Relaxed structures from a DFT study of these cases:
- bulk polar (Pca21) Hf0.5Zr0.5O2; ordered alloy, stress-free
- bulk bcc W; stress-free
- a shorted capacitor of polar (Pca21) Hf0.5Zr0.5O2 (001) between W(110) electrodes; 8 cation planes thick, ordered alloy, bcc W strained to fit the film, abrupt single-domain model

They can include metastable forms, forms that only their symmetry keeps from distorting, and reference structures, such as a clean host or a free molecule. Many lattices were held, and may come from another functional. Learned potentials proposed many of the starting structures, and made any amorphous part.

A periodic stack of film and electrode (24 Hf, 11 Nb, 96 O, 44 W and 24 Zr atoms), relaxed in r2SCAN+rVV10 with its third lattice vector free:
199
Lattice="5.2453 0 0 0.0046 15.1053 0 -0.4375 3.4388 31.9391" pbc="T T T"
Hf 5.116 10.031 0.051
O 0.788 6.611 0.601
O 3.405 11.012 0.64
O 3.393 0.953 0.656
O 0.776 1.554 0.757
O 3.474 5.996 0.783
O 0.839 11.614 0.812
O 1.422 8.983 1.089
O 4.025 13.619 1.129
O 1.385 14.099 1.148
O 4.017 3.539 1.168
O 1.374 4.039 1.166
O 4.054 8.627 1.188
Hf 0.17 7.602 2.422
Zr 2.761 10.028 2.441
Zr 2.782 15.069 2.43
Hf 0.17 2.618 2.457
Zr 2.795 4.929 2.485
Hf 0.167 12.717 2.46
O 4.548 0.943 3.194
O 1.927 1.643 3.194
O 4.556 5.973 3.235
O 1.921 6.649 3.153
O 4.53 11.019 3.171
O 1.906 11.696 3.216
O 3.862 3.594 3.733
O 1.213 3.985 3.728
O 3.822 8.652 3.696
O 1.176 8.999 3.665
O 3.842 13.687 3.696
O 1.209 14.067 3.707
Zr 2.456 2.605 5.009
Hf 5.085 4.951 5.008
Zr 2.463 7.643 4.971
Hf 5.072 9.994 4.959
Zr 2.458 12.687 4.992
Hf 5.076 15.031 4.979
O 3.321 0.899 5.691
O 0.687 1.614 5.717
O 3.326 5.944 5.701
O 0.709 6.636 5.731
O 3.329 10.973 5.682
O 0.69 11.679 5.705
O 4.044 8.622 6.238
O 1.398 9.015 6.229
O 4.038 13.659 6.244
O 1.389 14.054 6.243
O 4.034 3.592 6.268
O 1.392 3.981 6.261
Hf 0.168 2.618 7.522
Zr 2.786 4.974 7.527
Hf 0.175 7.666 7.51
Zr 2.796 10.005 7.508
Hf 0.171 12.686 7.507
Zr 2.79 15.03 7.516
O 4.552 0.926 8.23
O 1.935 1.651 8.198
O 1.918 6.672 8.249
O 4.564 10.987 8.222
O 1.938 11.721 8.187
O 4.552 5.981 8.255
O 3.857 3.608 8.792
O 1.212 3.993 8.783
O 3.859 8.628 8.78
O 1.217 9.027 8.79
O 3.86 13.66 8.774
O 1.216 14.062 8.773
Zr 2.458 2.603 10.039
Hf 5.086 4.961 10.04
Hf 5.071 9.994 10.044
Zr 2.446 12.682 10.044
Hf 5.069 15.015 10.034
Zr 2.462 7.666 10.062
O 0.665 1.637 10.713
O 3.291 10.94 10.695
O 0.663 11.712 10.705
O 3.307 15.994 10.716
O 3.343 5.961 10.783
O 0.711 6.631 10.823
O 4.036 3.611 11.322
O 1.399 3.986 11.303
O 4.033 8.614 11.323
O 1.385 9.02 11.344
O 4.014 13.648 11.301
O 1.368 14.07 11.299
Hf 0.17 2.595 12.534
Zr 2.785 4.967 12.567
Hf 0.178 7.667 12.585
Zr 2.806 10.046 12.581
Hf 0.172 12.696 12.559
Zr 2.793 15.015 12.574
O 1.976 11.791 13.129
O 1.94 1.67 13.182
O 4.625 10.926 13.168
O 4.576 16.001 13.215
O 1.933 6.676 13.33
O 4.533 5.999 13.425
O 1.22 3.988 13.822
O 3.87 13.623 13.827
O 1.221 14.092 13.834
O 3.859 3.583 13.861
O 3.905 8.614 13.858
O 1.239 9.033 13.908
Zr 2.398 2.521 15.088
Hf -0.186 4.826 15.088
Zr 2.467 7.756 15.094
Hf 5.016 10.053 15.111
Zr 2.392 12.728 15.098
Hf 5.017 15.001 15.086
O 3.175 10.904 15.49
O 0.587 11.795 15.543
O 3.201 15.892 15.599
O 0.584 16.728 15.763
O 1.156 6.331 15.95
O 3.821 6.242 16.163
O 1.247 3.884 16.349
O 3.837 3.643 16.404
O 3.895 8.711 16.421
O 3.919 13.625 16.387
O 1.215 14.117 16.403
O 1.245 8.9 16.461
Hf -0.037 7.427 17.301
Zr 2.565 5.116 17.455
Zr 2.712 10.133 17.591
Hf 0.109 12.683 17.559
Hf 0.123 2.634 17.652
Zr 2.735 14.882 17.662
O 4.694 10.801 17.848
O 2.057 12.035 17.842
O 3.876 16.467 18.133
O 1.443 6.637 18.636
O 1.254 16.236 18.566
O 1.742 3.743 18.816
Nb 4.906 10.687 19.959
Nb 2.077 12.177 19.999
Nb 0.625 5.197 20.133
Nb 3.07 6.711 20.139
Nb 3.496 3.899 20.215
Nb 0.268 7.952 20.175
Nb 3.968 16.241 20.203
Nb 4.377 13.502 20.309
Nb 1.45 14.869 20.297
Nb 1.118 2.454 20.39
Nb 2.581 9.424 20.405
W 4.907 3.185 22.534
W 2.068 4.563 22.503
W 4.46 5.921 22.483
W 1.589 7.276 22.499
W 3.998 8.684 22.516
W 1.101 10.072 22.517
W 3.493 11.426 22.519
W 0.612 12.76 22.521
W 2.985 14.151 22.545
W 0.137 15.516 22.576
W 2.537 16.909 22.568
W 3.482 3.863 24.721
W 0.628 5.23 24.7
W 3.018 6.606 24.686
W 0.155 7.988 24.683
W 2.524 9.351 24.717
W -0.331 10.725 24.717
W 2.063 12.092 24.722
W 4.447 13.464 24.738
W 1.572 14.835 24.744
W 1.106 17.593 24.732
W 3.955 16.215 24.753
W 2.044 4.53 26.902
W 4.456 5.923 26.88
W 1.582 7.279 26.883
W 3.952 8.672 26.915
W 1.098 10.047 26.936
W 0.62 12.751 26.926
W 3.006 14.134 26.942
W -0.345 3.17 26.966
W 3.484 11.374 26.96
W 0.162 15.554 26.971
W 2.535 16.902 26.959
W 2.978 6.514 28.975
W 0.208 8.009 28.985
W 1.672 14.792 29.01
W 3.452 3.943 29.057
W 4.504 13.484 29.064
W 0.541 5.219 29.163
W 2.546 9.252 29.186
W 4.831 10.572 29.197
W 2.019 11.958 29.153
W 3.961 16.124 29.224
W 1.089 17.689 29.168
O 0.928 13.412 30.421
O 3.749 12.161 30.531
O 2.922 17.654 30.536
O 0.242 6.794 30.685
O 2.851 7.687 30.709
O 0.14 16.82 30.784
Zr 1.973 6.052 31.848
Hf 4.61 8.361 31.846
Zr 1.999 16.11 31.845
Zr 2.118 10.984 31.913
Hf 4.639 18.5 31.885

A periodic stack of film and electrode (24 Hf, 11 Nb, 96 O, 44 W and 24 Zr atoms), relaxed in r2SCAN+rVV10 with its third lattice vector free:
199
Lattice="5.2453 0 0 0.0046 15.1053 0 0.5461 6.7885 31.9195" pbc="T T T"
Zr 2.49 12.609 0.097
O 3.286 0.921 0.643
O 0.647 1.629 0.635
O 0.787 6.674 0.648
O 3.399 6.042 0.655
O 3.389 10.986 0.812
O 0.739 11.607 0.792
O 3.992 3.594 1.032
O 1.34 14.085 1.067
O 1.353 4.047 1.15
O 4.037 8.647 1.213
O 1.396 9.007 1.197
O 3.997 13.646 1.232
Hf 0.115 2.649 2.441
Zr 2.765 5.004 2.456
Hf 0.175 7.671 2.491
Hf 0.131 12.659 2.511
Zr 2.742 15.047 2.499
Zr 2.774 9.992 2.552
O 4.502 0.943 3.138
O 1.865 1.668 3.105
O 4.559 5.951 3.13
O 1.92 6.693 3.164
O 1.919 11.738 3.181
O 4.534 10.998 3.261
O 3.82 3.601 3.654
O 1.182 4.007 3.692
O 3.821 13.679 3.739
O 1.175 14.082 3.687
O 3.856 8.606 3.754
O 1.195 9.037 3.755
Zr 2.413 2.624 4.986
Hf 5.053 4.966 4.987
Zr 2.432 12.681 5.037
Hf 5.038 15.034 4.998
Zr 2.427 7.653 5.051
Hf 5.047 9.985 5.06
O 0.642 1.648 5.646
O 3.28 5.915 5.632
O 3.268 15.994 5.621
O 0.644 6.674 5.681
O 3.272 10.949 5.687
O 0.649 11.711 5.695
O 3.99 3.58 6.216
O 1.345 4.005 6.229
O 1.342 14.079 6.238
O 3.983 8.607 6.291
O 1.343 9.034 6.289
O 3.995 13.66 6.259
Hf 0.136 2.636 7.51
Zr 2.76 4.972 7.528
Hf 0.14 12.702 7.54
Zr 2.761 15.043 7.533
Hf 0.146 7.667 7.562
Zr 2.767 10.003 7.579
O 1.916 16.787 8.136
O 4.544 5.94 8.178
O 1.925 6.713 8.163
O 4.551 10.974 8.201
O 1.92 11.751 8.165
O 4.544 16.017 8.164
O 3.842 3.587 8.758
O 1.194 4.014 8.762
O 3.854 8.615 8.814
O 1.205 9.045 8.819
O 3.842 13.659 8.779
O 1.201 14.085 8.773
Zr 2.417 2.625 10.042
Hf 5.042 4.965 10.045
Hf 5.041 15.027 10.042
Zr 2.418 7.663 10.095
Hf 5.039 9.986 10.088
Zr 2.421 12.686 10.067
O 3.256 5.906 10.66
O 0.625 6.7 10.695
O 3.251 10.932 10.675
O 0.623 11.735 10.68
O 3.258 15.981 10.653
O 0.63 16.767 10.666
O 3.973 3.582 11.289
O 1.334 4.012 11.286
O 3.972 8.606 11.344
O 3.98 13.65 11.299
O 1.329 14.082 11.297
O 1.326 9.05 11.355
Hf 5.385 17.737 12.536
Zr 2.761 4.979 12.574
Hf 5.396 7.671 12.604
Zr 2.776 10.011 12.622
Hf 5.385 12.69 12.564
Zr 2.766 15.029 12.566
O 1.95 11.79 13.123
O 1.919 16.789 13.139
O 4.58 5.897 13.157
O 1.951 6.748 13.157
O 4.592 10.923 13.164
O 4.559 15.995 13.166
O 3.857 3.558 13.825
O 1.21 4.004 13.805
O 3.852 13.634 13.817
O 1.204 14.091 13.825
O 3.882 8.591 13.875
O 1.233 9.061 13.911
Hf 5.03 4.92 15.045
Zr 2.416 7.672 15.132
Hf 5.03 9.994 15.125
Zr 2.382 12.729 15.081
Hf 5.015 15.029 15.063
Zr 2.407 17.671 15.054
O 3.21 10.934 15.527
O 3.265 5.89 15.574
O 0.615 6.7 15.614
O 0.607 11.763 15.575
O 3.204 15.916 15.588
O 0.593 16.75 15.696
O 1.305 3.903 16.33
O 3.907 3.612 16.397
O 3.902 8.691 16.412
O 3.945 13.62 16.365
O 1.237 14.141 16.392
O 1.262 8.98 16.546
Hf 5.229 7.53 17.534
Zr 2.724 10.164 17.545
Zr 2.667 4.952 17.564
Hf 5.386 12.723 17.557
Zr 2.803 14.863 17.648
Hf 5.332 17.765 17.565
O 2.092 12.09 17.848
O 4.715 10.838 17.884
O 0.734 5.697 17.985
O 3.313 6.826 18.015
O 4.068 16.332 18.067
O 1.437 16.385 18.447
W 0.701 5.373 19.986
W 3.178 6.812 20.046
W 4.862 10.821 19.962
W 2.098 12.319 19.952
W 4.417 13.649 20.136
W 1.504 15.014 20.129
W 4.034 16.395 20.138
W 1.303 17.785 20.124
W 3.631 19.129 20.164
W 5.475 8.176 20.292
W 2.569 9.511 20.269
W 4.525 6.076 22.331
W 1.654 7.416 22.339
W 4.023 8.839 22.348
W 1.149 10.257 22.315
W 3.528 11.596 22.288
W 0.667 12.935 22.263
W 3.037 14.317 22.3
W 5.45 15.711 22.311
W 2.594 17.066 22.324
W 5.01 18.461 22.317
W 2.142 19.833 22.3
W 0.705 5.402 24.535
W 3.099 6.77 24.528
W 5.475 8.154 24.526
W 2.59 9.526 24.509
W 4.963 10.91 24.492
W 2.103 12.281 24.497
W 4.485 13.65 24.492
W 1.615 15.003 24.505
W 4.012 16.385 24.522
W 1.17 17.765 24.519
W 3.561 19.139 24.523
W 1.695 7.479 26.74
W 4.063 8.847 26.697
W 1.174 10.235 26.686
W 3.532 11.599 26.681
W 0.661 12.951 26.707
W 3.043 14.325 26.718
W 5.43 15.697 26.723
W 2.583 17.065 26.705
W 4.994 18.456 26.705
W 2.151 19.854 26.731
W 4.546 6.122 26.75
Nb 2.668 9.609 28.944
Nb 5.586 8.205 29.021
Nb 5.023 10.903 28.979
Nb 2.121 12.285 29.024
Nb 4.439 13.601 28.996
Nb 1.504 14.975 29.01
Nb 3.913 16.38 29.019
Nb 1.183 17.806 28.953
Nb 3.665 19.21 28.96
Nb 0.822 20.63 29.047
Nb 3.221 6.91 29.13
O 4.756 17.86 30.315
O 1.958 19.257 30.275
O 1.408 10.592 30.463
O 2.072 16.381 30.528
O 4.804 15.131 30.56
O 4.26 20.584 30.558
Zr 2.917 9.371 31.88
Hf 5.648 11.833 31.894
Zr 3.051 14.473 31.863
Hf 5.628 16.77 31.909
Hf 5.52 21.857 31.912
